Within DFT (r2SCAN), intermetallic Fe$_{13}$Ni$_3$ (Amm2) is found to have a ρ of 8.07 g/cm3, an E$_{hull}$ (compound itself excluded from the hull) of 15 meV per atom, a cohesion energy of 4.70 eV per atom and a total DOS at the Fermi energy of 0.67 per eV per atom.
Within DFT (r2SCAN), the (100) surface of intermetallic Pt$_2$MnAl (I4/mmm) is found to have a surface energy per unit area of 1.29 J m⁻².
strontium hafnium titanium oxide (Sr$_{24}$Hf$_5$TiO$_{36}$) (P-3) was studied in hybrid DFT (HSE06), where its computed band gap with SOC equals 4.82 eV.
Within HSE06 with spin-orbit coupling where it matters, over all directions, barium yttrium oxide (Ba$_3$Y$_2$O$_6$) (I4/mmm) is found to have a m$_e$* of 1.28 m_0.
Within r2SCAN+rVV10, LiGe3Te4 (Amm2) is found to have a magnetic moment per atom of 0.00 μB per atom.
Within DFT (r2SCAN), MgBaSbF (P4/nmm) is found to have a magnetic moment per atom of 0.00 μB per atom.
Within the study of adsorption in HSE06 (starting from r2SCAN's structures), the (123) surface of intermetallic Y$_3$Au$_4$Ga$_7$ (Immm) is found to have a HSE06 ΔE$_{ads}$(H) of -0.343 eV, an adsorption energy E$_{ads}$ of CO calculated with the HSE06 hybrid functional of -0.68 eV and a HSE06 adsorption energy difference E$_{ads}$(H) − E$_{ads}$(CO) of 0.34 eV.
Within DFT (r2SCAN), Sm11Y5O24 (P1) is found to have a shear modulus of elasticity of 60 GPa and an E of 158 GPa.